First-principles data

| Formula | System | Method | Remark | Result |
|---|---|---|---|---|
| amorphous InGaZnO4 (a-InGaZnO4) | O atom (neighbours Ga at 1.86 Å (which has 4 O), Zn at 1.92 Å (4 O), In at 2.15 Å (5 O), Zn at 2.38 Å (5 O)), defect-free, quenched sample 7, 1 eV broadening, energy scale calibrated to ZnO's measured peak | r²SCAN with a full core hole | not checked against measurements; a learned potential made the glass | O K-edge absorption cross section at the 1st of 3 peaks 1.08 Mb; O K-edge XAS intensity at the top of peak 2 of 3 (as a cross section) 1.04 Mb; σ_abs at the 3rd of 3 O K-edge peaks 0.46 Mb |
| amorphous phase of In-Ga-Zn-O with 4:2:3 cation stoichiometry | O atom (neighbours Ga at 1.89 Å (which has 5 O), Zn at 2.08 Å (5 O), In at 2.10 Å (6 O), In at 2.26 Å (6 O)), defect-free, quenched sample 4, 1 eV broadening, energy scale calibrated to ZnO's measured peak | r²SCAN with half a core hole | not checked against measurements; a learned potential made the glass | O K-edge absorption cross section at the 1st of 6 peaks 1.13 Mb; O K-edge XAS intensity at the top of peak 2 of 6 (as a cross section) 0.68 Mb; σ_abs at the 3rd of 6 O K-edge peaks 0.79 Mb; photoabsorption cross-section σ at O K-edge peak 4 of 6 0.83 Mb; photoabsorption cross-section σ at O K-edge peak 5 of 6 0.74 Mb; photoabsorption cross-section σ at O K-edge peak 6 of 6 0.47 Mb |
| amorphous In-Ga-Zn oxide (In:Ga:Zn = 1:1:2) | O atom (of a hydroxyl; neighbours Zn at 1.92 Å (which has 4 O), Zn at 2.01 Å (4 O), In at 2.45 Å (6 O); H at 0.988 Å; 0.99 Å from the defect) at interstitial H (charge +1; as a hydroxyl; nearest metals Zn at 2.3 Å, Zn at 2.5 Å, Ga at 2.5 Å, In at 2.9 Å and Ga at 3.0 Å), 1 eV broadening, energy scale calibrated to ZnO's measured peak | r²SCAN with a full core hole | not checked against measurements; a learned potential made the glass | O K-edge absorption cross section at the 1st of 2 peaks 1.63 Mb; O K-edge XAS intensity at the top of peak 2 of 2 (as a cross section) 0.36 Mb |
| amorphous phase of In-Ga-Zn-O with 10:1:1 cation stoichiometry | O atom (of a hydroxyl; neighbours In at 2.07 Å (which has 6 O), In at 2.26 Å (6 O); H at 0.984 Å; 0.98 Å from the defect) at interstitial H (charge +1; as a hydroxyl; nearest metals Ga at 2.4 Å, In at 2.6 Å, In at 2.9 Å, In at 3.1 Å and In at 3.3 Å), 1 eV broadening, energy scale calibrated to ZnO's measured peak | r²SCAN with a full core hole | not checked against measurements; a learned potential made the glass; includes a lasting rearrangement of the glass | O K-edge absorption cross section at the 1st of 2 peaks 1.05 Mb; O K-edge XAS intensity at the top of peak 2 of 2 (as a cross section) 0.98 Mb |
| amorphous phase of In-Ga-Zn-O with 4:1:1 cation stoichiometry | O atom (neighbours Ga at 1.90 Å (which has 5 O), In at 2.12 Å (6 O), In at 2.22 Å (6 O), Zn at 2.27 Å (5 O)), defect-free, quenched sample 4, rearranged to a lower form, 1 eV broadening, energy scale calibrated to ZnO's measured peak | r²SCAN with a full core hole | not checked against measurements; a learned potential made the glass | O K-edge absorption cross section at the 1st of 2 peaks 1.12 Mb; O K-edge XAS intensity at the top of peak 2 of 2 (as a cross section) 0.95 Mb |
| amorphous In-Zn mixed oxide with a molar In-to-Zn ratio of 1:1 | O atom (neighbours Zn at 1.90 Å (which has 4 O), In at 2.23 Å (6 O), In at 2.31 Å (5 O), In at 2.32 Å (6 O)), defect-free, quenched sample 4, 1 eV broadening, energy scale calibrated to ZnO's measured peak | r²SCAN with half a core hole | not checked against measurements; a learned potential made the glass | O K-edge absorption cross section at the 1st of 3 peaks 1.03 Mb; O K-edge XAS intensity at the top of peak 2 of 3 (as a cross section) 0.79 Mb; σ_abs at the 3rd of 3 O K-edge peaks 0.80 Mb |
| amorphous In-Ga-Zn oxide (In:Ga:Zn = 1:3:6) | O atom (neighbours Zn at 1.86 Å (which has 3 O), Ga at 1.89 Å (4 O), Zn at 1.95 Å (3 O), Zn at 2.17 Å (3 O); 2.7 Å from the defect) at an O vacancy (charge 0; the missing O was bonded to 1 Ga and 2 Zn; nearest metals Zn at 1.6 Å, Ga at 1.6 Å, Zn at 2.2 Å, Zn at 2.6 Å and Ga at 3.3 Å), 1 eV broadening, energy scale calibrated to ZnO's measured peak | LAK with a full core hole on r²SCAN geometries | not checked against measurements; a learned potential made the glass | O K-edge absorption cross section at the 1st of 2 peaks 1.11 Mb; O K-edge XAS intensity at the top of peak 2 of 2 (as a cross section) 0.47 Mb |
| amorphous In-Ga-Zn oxide (In:Ga:Zn = 5:1:6) | O atom (of a hydroxyl; neighbours Zn at 2.05 Å (which has 4 O), In at 2.10 Å (6 O), In at 2.54 Å (6 O); H at 0.971 Å; 0.97 Å from the defect) at interstitial H (charge +1; as a hydroxyl; nearest metals Zn at 2.2 Å, Zn at 2.5 Å, In at 2.6 Å, In at 2.7 Å and Ga at 2.9 Å), 1 eV broadening, energy scale calibrated to ZnO's measured peak | r²SCAN with half a core hole | not checked against measurements; a learned potential made the glass | O K-edge absorption cross section at the 1st of 2 peaks 1.12 Mb; O K-edge XAS intensity at the top of peak 2 of 2 (as a cross section) 1.12 Mb |